Simulation summary

At the r2SCAN level, B₇C₁₀N₃ [P4̄m2] shows a B_0 of 366 GPa.
According to r2SCAN, NbMoFeB2 [Cmmm] has a B_0 of 272 GPa.
According to r2SCAN, LiIrPb [Pnma] has a B_0 of 55 GPa.
At the r2SCAN level, YAuAl [P6̄2m] (non-spin-polarized) shows a B_0 of 101 GPa.
According to r²SCAN+rVV10, Tl₄SnTe₃ [R3̄m] has a B_0 of 26 GPa.
According to r²SCAN+rVV10, chalcopyrite lithium indium ditelluride has a B_0 of 28 GPa.
According to r2SCAN, Pt₂CoSi [Fmmm] has a B_0 of 221 GPa.
At the r2SCAN level, ReCoP [Pnma] shows a B_0 of 290 GPa.
According to r2SCAN, Hf₂(CN₂)N₂ [P2₁/c] (non-spin-polarized) has a B_0 of 86 GPa.
At the r2SCAN level, RuTa2S4 [Pnnm] shows a B_0 of 148 GPa.
At the r2SCAN level, Zr₂CoGe₂ [C2/m] shows a B_0 of 146 GPa.
According to r2SCAN, Sc₃CrC₄ [Immm] has a B_0 of 171 GPa.
According to r2SCAN, CaEuAs2 [P-6m2] has a B_0 of 49 GPa.
At the r2SCAN level, LaNiIr₄ [P6̄m2] shows a B_0 of 227 GPa.
At the PBE level, V₅Si₃B [P6₃/mcm] shows a B_0 of 203 GPa.
According to r2SCAN, CoSiP [Pmn21] has a B_0 of 169 GPa.